Simulation summary

r2SCAN+rVV10 run on rhombohedral Cs2Rb2HgSb2 (cesium rubidium mercury antimonide) [R-3m, rhombohedral] finished: electrons per atom (filled shells, Cs 5p) = 6.0, band centre from the valence band top (filled shells, Cs 5p) = -9.53 eV, electrons per atom (filled shells, Rb 4p) = 6.0, band centre from the valence band top (filled shells, Rb 4p) = -12.19 eV, electrons per atom (filled shells, Hg 5d) = 9.9, band centre from the valence band top (filled shells, Hg 5d) = -7.12 eV
r2SCAN run on monoclinic Co2PdSe4 (cobalt palladium selenide) [C2/m, monoclinic] finished: electrons per atom (filled shells, Co 3d) = 7.8, band centre from the Fermi level (filled shells, Co 3d) = -1.81 eV, electrons per atom (filled shells, Pd 4d) = 9.0, band centre from the Fermi level (filled shells, Pd 4d) = -3.21 eV, electrons per atom (filled shells, Se 4p) = 4.4, band centre from the Fermi level (filled shells, Se 4p) = -4.04 eV
r2SCAN run on rhombohedral SrAg4P2 (strontium silver phosphide) [R-3m, rhombohedral] finished: electrons per atom (filled shells, Ag 4d) = 9.9, band centre from the Fermi level (filled shells, Ag 4d) = -5.11 eV, electrons per atom (filled shells, P 3p) = 4.4, band centre from the Fermi level (filled shells, P 3p) = -3.11 eV
r2SCAN run on monoclinic ZnGe2As3 [Cc, monoclinic] finished: electrons per atom (filled shells, Zn 3d) = 10, band centre from the Fermi level (filled shells, Zn 3d) = -7.90 eV, electrons per atom (filled shells, Ge 4s) = 1.5, band centre from the Fermi level (filled shells, Ge 4s) = -9.72 eV, electrons per atom (filled shells, Ge 4p) = 2.4, electrons per atom (filled shells, As 4s) = 1.7
r2SCAN+rVV10 run on triclinic ZrSe2Br2 [P-1, triclinic] finished: electrons per atom (filled shells, Zr 4d) = 2.7, electrons per atom (filled shells, Se 4p) = 4.2, band centre from the valence band top (filled shells, Se 4p) = -2.76 eV, electrons per atom (filled shells, Br 4p) = 5.3, band centre from the valence band top (filled shells, Br 4p) = -2.79 eV
r2SCAN run on Au2InGa2 [P21/m] finished: electrons per atom (filled shells, Ga 4s) = 1.3, band centre from the Fermi level (filled shells, Ga 4s) = -6.24 eV, electrons per atom (filled shells, Ga 4p) = 2.1, band centre from the Fermi level (filled shells, Ga 4p) = -3.89 eV
r2SCAN+rVV10 run on orthorhombic LaHP2O7·3H2O [Aea2, orthorhombic] finished: electrons per atom (filled shells, P 3p) = 1.1, band centre from the valence band top (filled shells, P 3p) = -5.10 eV, electrons per atom (filled shells, O 2p) = 5.0, band centre from the valence band top (filled shells, O 2p) = -2.83 eV
r2SCAN run on orthorhombic intermetallic TaMnCoIr [Pmmm, orthorhombic] finished: electrons per atom (filled shells, Ta 5d) = 4.1, band centre from the Fermi level (filled shells, Ta 5d) = -3.65 eV, electrons per atom (filled shells, Mn 3d) = 5.5, band centre from the Fermi level (filled shells, Mn 3d) = -3.18 eV, electrons per atom (filled shells, Co 3d) = 7.8, band centre from the Fermi level (filled shells, Co 3d) = -2.75 eV